Computed values

tantalum heminitride (Ta$_{2}$N) in P$\bar{3}$1m, Li diffusing by the vacancy mechanism, on Ta's site, paired with a vacancy of Ta by RPBE on r2SCAN geometries (remark: not checked against measurements) => solute-vacancy binding energy (positive if they attract) 0.23 eV
tungsten monocarbide (WC) in P$\bar{6}$m2, Ru diffusing by the vacancy mechanism, on C's site, paired with a vacancy of C by optB86b-vdW on r2SCAN geometries (remark: not checked against measurements; the host rearranges differently round the pair and the lone vacancy) => solute-vacancy binding energy (positive if they attract) 1.35 eV
tungsten silicide (WSi$_{2}$) in I4/mmm, Cu diffusing by the vacancy mechanism, on Si's site, paired with a vacancy of Si by RPBE on r2SCAN geometries (remark: not checked against measurements; may not be converged with the cell's size) => solute-vacancy binding energy (positive if they attract) -0.41 eV
ZrB2 in P6/mmm, Mo migration by the vacancy mechanism, on Zr's site, paired with a vacancy of Zr by optB86b-vdW on r2SCAN geometries (remark: not checked against measurements; may not be converged with the cell's size) => solute-vacancy binding energy (positive if they attract) 0.61 eV
MoSi2 in I4/mmm, Al migration by the vacancy mechanism, on Si's site, paired with a vacancy of Si by RPBE on r2SCAN geometries (remark: not checked against measurements; may not be converged with the cell's size) => solute-vacancy binding energy (positive if they attract) -0.14 eV
nickel monoaluminide (NiAl) in Pm$\bar{3}$m, Li diffusing by the vacancy mechanism, on Ni's site, paired with a vacancy of Ni by PBEsol on r2SCAN geometries (remark: not checked against measurements) => solute-vacancy binding energy (positive if they attract) 0.06 eV
tantalum disilicide (TaSi$_{2}$) in P6$_{2}$22, Pt diffusing by the vacancy mechanism, on Ta's site, paired with a vacancy of Ta by RPBE on r2SCAN geometries (remark: not checked against measurements) => solute-vacancy binding energy (positive if they attract) 0.30 eV
Al3Sc in Pm-3m, W migration by the vacancy mechanism, on Al's site, paired with a vacancy of Al by PBEsol on r2SCAN geometries (remark: not checked against measurements) => solute-vacancy binding energy (positive if they attract) 0.13 eV